DFT results

Calculations on PbCd3S3Te (space group R3m) with hybrid DFT (HSE06) yield a calculated lowest direct bandgap of 1.754 eV.

With DFT-PBEsol, we obtain for trigonal MgCd2HgTe4 (space group P3m1) a calculated lowest direct bandgap of 0.382 eV.